{"formula": "Si2N2O", "sg": "Cmc21", "case": "F on O's site next to P on Si's site, charge +1, spin 1/2, about C1 symmetry, nucleus: P with 3 N at 1.64 to 1.65 Å, part of the defect and with the most spin", "xc": "DD-PBE0 on HSE06 geometries", "remark": "the isotropic part lacks core polarization", "isotropic ³¹P hyperfine coupling constant [MHz]": 1845, "³¹P dipolar HFC A_dip (A∥ = A_iso + 2A_dip) [MHz]": 184}
{"formula": "zincblende GaP", "case": "Si-Si pair (SiGa–SiGa), charge +1, spin 1/2, about C2v symmetry, nucleus: P with 1 Si at 2.27 Å and 3 Ga at 2.37 to 2.39 Å, 2.27 Å from the atom with the most spin, mean of 2 alike", "xc": "r2SCAN on HSE06 geometries", "remark": "the isotropic part lacks core polarization", "isotropic ³¹P hyperfine coupling constant [MHz]": 249, "³¹P dipolar HFC A_dip (A∥ = A_iso + 2A_dip) [MHz]": 13.6}
{"formula": "HfSiO4", "sg": "I41/amd", "case": "B on Si's site next to P on Si's site, charge -1, spin 1/2, about C1 symmetry, nucleus: P with 4 O at 1.60 to 1.68 Å, part of the defect and with the most spin", "xc": "DD-PBE0 on HSE06 geometries", "remark": "this charge is never the stable one; the isotropic part lacks core polarization", "isotropic ³¹P hyperfine coupling constant [MHz]": 2955, "³¹P dipolar HFC A_dip (A∥ = A_iso + 2A_dip) [MHz]": 132}
{"formula": "zincblende InP", "case": "Si-H pair (Si_{In}–Hᵢ), charge +1, spin 1/2, about C3v symmetry, nucleus: P with 4 In at 2.55 to 2.56 Å, 8.67 Å from the atom with the most spin, mean of 3 alike", "xc": "DFT-HSE06", "remark": "this charge is never the stable one; the isotropic part lacks core polarization", "isotropic ³¹P hyperfine coupling constant [MHz]": 27.1, "³¹P dipolar HFC A_dip (A∥ = A_iso + 2A_dip) [MHz]": 4.56}
{"formula": "β-Si3N4", "sg": "P63/m", "case": "P on Si's site next to Ti on Si's site, charge -2, spin 1/2, about C1 symmetry, nucleus: P with 3 N at 1.66 to 1.77 Å, part of the defect, 3.25 Å from the atom with the most spin", "xc": "DD-PBE0 on HSE06 geometries", "remark": "the isotropic part lacks core polarization", "isotropic ³¹P hyperfine coupling constant [MHz]": 42.5, "³¹P dipolar HFC A_dip (A∥ = A_iso + 2A_dip) [MHz]": 6.18}